Within r²SCAN, Ru3Hf3BP2 (P-62m) is found to have a volume of 14.3 Å³/atom.
Within HSEsol, FeMoHf2 (Fm-3m) (remark: without LO-TO splitting) is found to have a highest zone-center phonon frequency of 194 cm-1.
Within PBEsol, PdNiVTi5 (Pmm2) ((100)-plane biaxial strain: +1.5%) is found to have a lowest optical phonon at the zone centre (negative if imaginary) of 142.3 cm⁻¹.
As measured, Ag2Te (P21/c) has a band gap of 0.02 eV. Within GW (G0W0 from r2SCAN), silver telluride (Cmcm) is found to have a calculated band gap of 0.65 eV.
Within PBEsol, spinel cadmium aluminate (Fd-3m) is found to have a volume of 10.5 Å³/atom.
Na2SiSeO6 (R3) (+2.25% biaxial strain in the (11-20) plane) was studied in PBEsol (remark: without LO-TO splitting), where its highest zone-center phonon frequency equals 748 cm-1.
Cd2Li2Cs2Te3Se (C2) was studied in PBEsol, where its formation energy equals -0.93 eV/atom.
Within r²SCAN, AgPd3Ni (C2/c) is found to have a net magnetic moment of 0.32 μB/atom.
Within PBEsol, Na2PH (I4mm) (remark: doubtful; without LO-TO splitting) is found to have a highest zone-center phonon frequency of 2164 cm-1.
Cu6ZnAl (P-6m2) was studied in PBEsol (remark: without LO-TO splitting), where its highest zone-center phonon frequency equals 310 cm-1.
Within PBEsol, MgPb2SSe2 (Imm2) is found to have a bulk modulus of 58 GPa.
Al2InP2Sb (I-4m2) (2 GPa) was studied in r2SCANh, where its calculated band gap equals 1.75 eV.
In2C3N6 (R-3c) was studied in r2SCAN+SOC, where its volume equals 14.1 Å³/atom.
Within GFN1-xTB (tight binding), ordered Si0.3Ge0.7 (R3m) ((0001)-plane biaxial strain: -1%) is found to have an energy relative to the unstrained cell of 2.313 meV/atom and a mean in-plane stress, positive in tension of -1.584 GPa.
Al2AuNb (P4/mmm) was studied in HSE06 (remark: without LO-TO splitting), where its highest zone-center phonon frequency equals 297 cm-1.
MgZnSi (F-43m) was studied in AM05, where its density of states within about 0.2 eV of the Fermi level equals 0.175 states/eV per atom and its mean Fermi velocity equals 7.553 10⁵ m/s.
Cu2Co (P-3m1) was studied in HSE06, where its volume equals 12.0 Å³/atom.
Zn3CuTe4 (P-43m) was studied in PBEsol, where its lowest optical phonon at the zone centre (negative if imaginary) equals 55.04 cm⁻¹.
Within PBEsol, Pb2SnSiO8 (Immm) is found to have a lowest optical phonon at the zone centre (negative if imaginary) of 46.79 cm⁻¹.
Within OFR2, Al2NiCo (P4/mmm) (same cell size and shape as CoNiZn2) is found to have a net magnetic moment of 0.22 μB/atom.
Within PBE0-1/3, ordered In0.75Ga0.25Sb (I-42m) is found to have a calculated band gap of 1.43 eV.
TiGa3AlO8 (Cm) was studied in r2SCAN+D3(BJ), where its calculated band gap equals 3.02 eV.
Mg3BeSeTeS2 (Cm) (+1.6% axial strain in the [010] direction) was studied in r²SCAN, where its volume equals 23.8 Å³/atom.
Within PBEsol, ZrTi2Ru3 (P4/mmm) is found to have a phonon-limited resistivity at 300 K of 7.2 μΩ cm.
Ni2NbSi2 (P4/mbm) was studied in PBEsol (remark: without LO-TO splitting), where its highest zone-center phonon frequency equals 390 cm-1.
SnIn2MgN4 (I-42m) (same cell size and shape as MgGa2SnN4) was studied in N12 (remark: doubtful), where its mean electronic relative permittivity equals 6.422 and its long-wavelength refractive index (mean over directions) equals 2.534.
Within PBEsol, Cu2GeS2Te (Imm2) (+2% axial strain in the [010] direction) (remark: doubtful: the gap is so narrow that the bands may be crossed or inverted) is found to have a calculated smallest direct gap of 0.102 eV.
Within SevenNet-l3i5+D3(BJ) (machine-learned potential), cadmium stannate (C2/m) is found to have a formation energy of -1.33 eV/atom.
ZnMg5O6 (P-6m2) ((11-20)-plane biaxial strain: +1%) was studied in rigid-ion Morse (force field), where its volume equals 11.3 Å³/atom.
VAg3S3Se (R3m) was studied in LDA+U, where its hole mass (harmonic mean over directions) equals 0.612 m_e.
Within MACE-MPA-0 (machine-learned potential), ScAgOSe (P4/nmm) is found to have a volume of 17.0 Å³/atom.
YAcNa2S4 (P2/m) (3 GPa) was studied in M06-SX, where its calculated band gap equals 3.51 eV.